Computed values

harmonic transition-state theory on RPBE//rev-vdW-DF2 run on the reaction Al(CH3)3Cl* + Rh(CO)2* → Al(CH3)2Cl* + Rh(CH3)(CO)2* on Rh(111) (remark: the barrier may be too low, as DFT didn't follow the whole path; only an estimate, as no saddle converged) finished: log10 of the backward rate constant in s⁻¹ (300 °C, per site at unit coverages) = 2.6
optB88-vdW//rev-vdW-DF2 run on Ni(cyclo[CCHCHCHCH]) adsorbed on Ni/Si-terminated NiSi(010) (axes b < a < c) (remark: the same calculation in rev-vdW-DF2 missed its lab check) finished: formation energy (against Ni(s), CH4(g) and H2(g)) = 4.70 eV